Calculated properties

We ran PBEsol on Y2ZrAs3 (I4/mmm) and found that its atomic volume is 22.2 Å³ per atom.
When MgZnO2 (Pmn21) is calculated with PBEsol, the lowest optical phonon frequency at Γ (imaginary shown as negative) is 70.17 cm⁻¹, the lattice thermal conductivity at 300 K, averaged over x, y and z is 23.42 W/m-K and the average lattice thermal conductivity of the isotopically pure crystal at 300 K is 24.69 W/m-K.
We ran r2SCAN on BaCa4Cd (P4/mmm) (-3% biaxial strain in the (001) plane) (remark: without LO-TO splitting) and found that its top zone-centre optical mode is 159 cm⁻¹.
When HfZr2MoN4 (P-6m2) is calculated with LDA, the atomic volume is 11.0 Å³ per atom.